First-principles data

InGaZnO4 (amorphous, quench rate = 270 K/ps), In atom (bonded to 4 O; 3.14 Å from the defect) at an O vacancy holding one H (charge +1; as H on metal; the missing O was bonded to 2 In and 2 Ga; nearest metals Ga at 1.8 Å, In at 2.1 Å, Ga at 2.3 Å, In at 2.5 Å and In at 3.6 Å); HSE06 on r²SCAN geometries (remark: such values missed their lab check, which had only other elements; a learned potential made the glass); quadrupole coupling constant C_Q of ¹¹⁵In 179 MHz